First-principles data

[DFT-r2SCAN] Y3Au2Si4 (C2/m): average QTAIM charge of Y = 1.75 e, average QTAIM charge of Au = -1.79 e, average QTAIM charge of Si = -0.42 e
[DFT-r2SCAN] YMg5Rh (Cmcm): average QTAIM charge of Y = 1.50 e, average QTAIM charge of Mg = 0.55 e, average QTAIM charge of Rh = -4.23 e